Calculated properties

GaN, Sn–vacancy complex (Sn_Ga–Va_N), net spin 1 μB at charge +1 and 0 μB at charge 0 by r2SCAN + one-dimensional multiphonon theory with HSE06 coupling (remark: other routes probably dominate; such values missed their lab check badly, and real capture can be far faster) -> σ_p (direct multiphonon, 300 K, q = 0) 1.5e-21 cm²
monoclinic Ga₂O₃, C interstitial defect (Cᵢ), net spin 1 μB at charge -1 and 0 μB at charge -2 by r2SCAN + one-dimensional multiphonon theory with HSE06 coupling (remark: depends on where the coupling is taken; such values missed their lab check badly, and real capture can be far faster) -> electron capture cross-section σ_n at 300 K via direct multiphonon emission, defect charge q = -1 before capture 1.1e-24 cm²
monoclinic HfO₂ in P2₁/c, monoclinic, Te incorporated on the O sublattice (Te_O), on the O site with 3 Hf neighbours at a mean 2.08 Å, net spin 1 μB at charge +1 and 0 μB at charge 0 by HSE06 + one-dimensional multiphonon theory (remark: it has rearranged away from the named sites; one charge is never the lowest (negative U); other routes probably dominate; depends on where the coupling is taken; such values missed their lab check badly, and real capture can be far faster) -> electron capture cross-section σ_n at 300 K via direct multiphonon emission, defect charge q = +1 before capture 3.1e-22 cm², electron capture cross-section σ_n at 150 K via direct multiphonon emission, defect charge q = +1 before capture 7.7e-24 cm², electron capture cross-section σ_n at 450 K via direct multiphonon emission, defect charge q = +1 before capture 7.5e-21 cm², direct multiphonon electron capture coefficient at 300 K for the defect in charge state +1 2.9e-15 cm³/s, local Arrhenius activation energy of the electron-capture cross-section σ_n at about 300 K, trap charge +1 before capture 0.19 eV
β-Si3N4 in P63/m, vacancy of N next to a vacancy of Si, on the N site with 3 Si neighbours at a mean 1.74 Å, net spin 1 μB at charge 0 and 0 μB at charge -1, in a metastable form at charge 0 by r2SCAN + one-dimensional multiphonon theory with HSE06 coupling (remark: from an extrapolated curve; near or past the s-wave limit, so it only shows fast capture; such values missed their lab check badly, and real capture can be far faster) -> σ_p (direct multiphonon, 300 K, q = -1) 7e-13 cm²